Calculated properties

[rev-vdW-DF2] GeP (space group P-3m1), nanosheet, layer count 2: mean distance to the nearest neighbour = 2.364 Å, height between the outermost atoms = 11.90 Å, mean spacing of the layers = 7.310 Å